1. Al adatom on Al/Lu-terminated C15 Al2Lu(110), non-reconstructed surface, lowest-γ termination: r²SCAN (remark: not checked against measurements; uses lower magnetic states in which it wasn't relaxed; a lower electronic state may exist; this ideal face wouldn't be stable in equilibrium) Vineyard attempt frequency (along [-110]) 47 THz, magnitude of the saddle's imaginary frequency (along [-110]) 3.2 THz
2. Au vacancy on Al-terminated P21/m AuAl(001), ideal bulk cut, most stable termination, unit cell with β = 92°: r²SCAN (remark: not checked against measurements; its lowest form is Au vacancy plus Al on Au's site plus Au on Al's site; a lower path may exist; may depend on the cell's size; this ideal face wouldn't be stable in equilibrium) Vineyard attempt frequency (along [010]) 0.79 THz, magnitude of the saddle's imaginary frequency (along [010]) 0.9 THz
3. surface Si vacancy on Pd/Si-terminated Pd2Si(11-21) (Fe2P structure), topmost atoms moved to the most favorable positions found, as-cut periodicity retained: r²SCAN (remark: not checked against measurements; the vibrations may not be converged with the k-points; a lower path may exist; may depend on the cell's size; the crystal distorts easily, so it may depend on the cell; may be far off, as the crystal is nearly unstable; an unusually large prefactor, for which the harmonic approximation is untested) Vineyard attempt frequency (along [11-2]) 3800 THz
4. adsorbed Ru atom on Al/Ru-terminated Ru2Al3(112) (Os2Al3 type), non-reconstructed surface, lowest-γ termination: r²SCAN (remark: not checked against measurements; uses lower magnetic states in which it wasn't relaxed; this ideal face wouldn't be stable in equilibrium) Vineyard attempt frequency (along [-110]) 5.7 THz, magnitude of the saddle's imaginary frequency (along [-110]) 1.9 THz
5. Al monovacancy on C2/m CuAl(11-1) with Al termination, lowest-energy p(1×1) displacement pattern found for the top atoms, Miller indices for β = 125°: r²SCAN (remark: not checked against measurements; its lowest form is Al vacancy plus Al on Cu's site plus Cu on Al's site; another, rearranged cut of this plane is lower; this form of the face wouldn't be stable in equilibrium; the path runs obliquely to this direction) Vineyard attempt frequency (along [1-10]) 370 THz, magnitude of the saddle's imaginary frequency (along [1-10]) 2.0 THz
6. the Ti vacancy on Si-terminated C54 TiSi2(111), ideal cut, with a the shortest axis and c the longest: r²SCAN (remark: not checked against measurements; a lower path may exist; uses lower magnetic states in which it wasn't relaxed; another, rearranged cut of this plane is lower) Vineyard attempt frequency (along [-110]) 840 THz, magnitude of the saddle's imaginary frequency (along [-110]) 2.2 THz
7. Pt monovacancy on I4/mmm Pt2Si(101) with Pt termination, non-reconstructed surface, lowest-γ termination: r²SCAN (remark: not checked against measurements; this ideal face wouldn't be stable in equilibrium) Vineyard attempt frequency (along [010]) 130 THz, magnitude of the saddle's imaginary frequency (along [010]) 0.8 THz
8. Al adatom on the CsCl-type RhAl(210) surface with Al termination, non-reconstructed surface, lowest-γ termination: r²SCAN (remark: not checked against measurements; uses lower magnetic states in which it wasn't relaxed) Vineyard attempt frequency (along [001]) 4.1 THz, magnitude of the saddle's imaginary frequency (along [001]) 2.4 THz
9. Si vacancy on Mo/Si-terminated A15 Mo3Si(100), non-reconstructed surface, lowest-γ termination: r²SCAN (remark: not checked against measurements; a lower path may exist) Vineyard attempt frequency (along the slower of two perpendicular surface axes) 580 THz, magnitude of the saddle's imaginary frequency (along the slower of two perpendicular surface axes) 1.0 THz
10. aluminum vacancy at the aluminum-terminated (101) face of Al3Ta in the D022 structure, non-reconstructed surface, lowest-γ termination: r²SCAN (remark: not checked against measurements; this ideal face wouldn't be stable in equilibrium) Vineyard attempt frequency (along [010]) 3.2 THz, magnitude of the saddle's imaginary frequency (along [010]) 2.0 THz
11. the Ti adatom on Al-terminated Cmmm Al2Ti(001), ideal cut, lowest-energy termination, with the a axis shorter than b: r²SCAN (remark: not checked against measurements; its lowest form is Ti on Al's site plus Al adatom; uses lower magnetic states in which it wasn't relaxed; this ideal face wouldn't be stable in equilibrium) Vineyard attempt frequency (across [100]) 220 THz, magnitude of the saddle's imaginary frequency (across [100]) 2.5 THz
12. Al3Hf [I4/mmm], substitutional Al on the Hf sublattice paired with a single Hf vacancy, D0₂₂ phase: r²SCAN (remark: not checked against measurements; its lowest form is 2 × Hf vacancy plus Al interstitial; an unusually large prefactor, for which the harmonic approximation is untested) Vineyard attempt frequency (along c) 1900 THz
13. Rh atom adsorbed on the mixed Rh–Si termination of MnP-type RhSi(101), topmost atoms moved to the most favorable positions found, as-cut periodicity retained: r²SCAN (remark: not checked against measurements; uses lower magnetic states in which it wasn't relaxed) Vineyard attempt frequency (across [010]) 12 THz, magnitude of the saddle's imaginary frequency (across [010]) 1.1 THz
14. surface Zr vacancy on Si/Zr-terminated ZrSi(111) (CrB structure), non-reconstructed surface, lowest-γ termination: r²SCAN (remark: not checked against measurements; the path runs obliquely to this direction) Vineyard attempt frequency (across [1-10]) 9.6 THz, magnitude of the saddle's imaginary frequency (across [1-10]) 2.5 THz
15. surface Si vacancy on Hf/Si-terminated HfSi(110) (FeB structure), non-reconstructed surface: r²SCAN (remark: not checked against measurements; a lower path may exist; uses lower magnetic states in which it wasn't relaxed; another, rearranged cut of this plane is lower; this ideal face wouldn't be stable in equilibrium) Vineyard attempt frequency (across [001]) 140 THz, magnitude of the saddle's imaginary frequency (across [001]) 2.1 THz
16. the Ni adatom on Al-terminated D513 Ni2Al3(0001), ideal cut, lowest-energy termination: r²SCAN (remark: not checked against measurements; this ideal face wouldn't be stable in equilibrium) Vineyard attempt frequency 16 THz, magnitude of the saddle's imaginary frequency 2.8 THz